m-HfO₂, selenium replacing oxygen, charge +1, spin 1/2, on the O site with 3 Hf at a mean 2.08 Å, about C1 symmetry, nucleus: O with 3 Hf at 2.08 to 2.16 Å, 3.02 Å from the atom with the most spin by DD-PBE0 on HSE06 geometries (remark: this charge is never the stable one) => isotropic hyperfine parameter a for ¹⁷O -7.44 MHz, ¹⁷O anisotropic HFCC A_aniso (A∥ = A_iso + 2A_aniso) -3.98 MHz, e²qQ/h for ¹⁷O 1.82 MHz, atomic spin population (Voronoi partitioning) 0.028 electrons
alpha-Al₂O₃, carbon replacing aluminum adjacent to carbon replacing oxygen, charge 0, spin 1/2, about C1 symmetry, nucleus: O with 1 C at 1.36 Å and 3 Al at 1.93 to 2.23 Å, 2.36 Å from the atom with the most spin by DD-PBE0 on HSE06 geometries => isotropic hyperfine parameter a for ¹⁷O -16.4 MHz, ¹⁷O anisotropic HFCC A_aniso (A∥ = A_iso + 2A_aniso) -5.15 MHz, e²qQ/h for ¹⁷O -8.91 MHz, atomic spin population (Voronoi partitioning) 0.022 electrons
monoclinic Ga₂O₃, calcium replacing gallium adjacent to a missing gallium atom, charge -1, spin 1/2, on the Ga site with 4 O at a mean 1.84 Å and the Ga site with 6 O at a mean 2.00 Å, about C1 symmetry, nucleus: O with 3 Ga at 1.83 to 1.95 Å, 2.56 Å from the atom with the most spin by PBEsol on HSE06 geometries => isotropic hyperfine parameter a for ¹⁷O -6.49 MHz, ¹⁷O anisotropic HFCC A_aniso (A∥ = A_iso + 2A_aniso) -2.98 MHz, e²qQ/h for ¹⁷O 6.88 MHz, atomic spin population (Voronoi partitioning) 0.018 electrons
ordered Hf₀.₅Zr₀.₅O₂ in Pc, monoclinic, lanthanum replacing zirconium adjacent to scandium replacing hafnium, polar orthorhombic phase, Hf and Zr in alternate (001) planes, charge -1, spin 1/2, about C1 symmetry, nucleus: O with 1 Zr at 2.11 Å, 2 Hf at 2.13 to 2.25 Å and 1 La at 2.46 Å, 4.68 Å from the atom with the most spin by PBEsol on HSE06 geometries (remark: this charge is never the stable one) => isotropic hyperfine parameter a for ¹⁷O -2.52 MHz, ¹⁷O anisotropic HFCC A_aniso (A∥ = A_iso + 2A_aniso) -4.23 MHz, e²qQ/h for ¹⁷O -1.34 MHz, atomic spin population (Voronoi partitioning) 0.026 electrons
low quartz (SiO₂), germanium replacing silicon adjacent to potassium in an interstitial position, charge 0, spin 1/2, about C1 symmetry, nucleus: O with 1 Si at 1.60 Å, 1 Ge at 1.83 Å and 1 K at 2.88 Å, 1.83 Å from the atom with the most spin by HSE06 (remark: this charge is never the stable one) => isotropic hyperfine parameter a for ¹⁷O -19.4 MHz, ¹⁷O anisotropic HFCC A_aniso (A∥ = A_iso + 2A_aniso) -3.98 MHz, e²qQ/h for ¹⁷O -5.73 MHz, quadrupole asymmetry parameter 0.59, atomic spin population (Voronoi partitioning) 0.022 electrons, spin-up minus spin-down s occupation in the atom's PAW sphere 0.002 electrons
monoclinic ZrO2 in P21/c, Y on Zr's site next to interstitial H, charge +1, spin 1/2, about C1 symmetry, nucleus: O with 3 Zr at 2.06 to 2.14 Å, 4.96 Å from the atom with the most spin by r²SCAN on HSE06 geometries (remark: a lower, rearranged state exists; in a test radical the isotropic part was over 25% off the all-electron value) => isotropic hyperfine parameter a for ¹⁷O -5.60 MHz, ¹⁷O anisotropic HFCC A_aniso (A∥ = A_iso + 2A_aniso) -5.59 MHz
rutile GeO₂, aluminum replacing germanium adjacent to aluminum replacing germanium, charge -1, spin 1/2, about Cs symmetry, nucleus: O with 2 Ge at 1.85 to 1.88 Å and 1 Al at 1.88 Å, 2.65 Å from the atom with the most spin, mean of 2 alike by DD-PBE0 on HSE06 geometries => isotropic hyperfine parameter a for ¹⁷O -3.05 MHz, ¹⁷O anisotropic HFCC A_aniso (A∥ = A_iso + 2A_aniso) -4.37 MHz, e²qQ/h for ¹⁷O 6.33 MHz, atomic spin population (Voronoi partitioning) 0.022 electrons